DFT results

hybrid DFT (HSE06) run on amorphous InGaZnO4 capped with amorphous SiO2 (model no. 2), In atom (bonded to 5 O at 2.05 to 2.16 Å; 3.0 Å from the defect's centre; 1.3 Å into the amorphous InGaZnO4 from the interface) at an O vacancy with added H (charge +1; 0.1 Å into the amorphous SiO2 from the interface) in a stack (remark: one small model of the interface; includes a wider rearrangement of the stack) finished: q_IAO(In) in the ground state = 1.29 e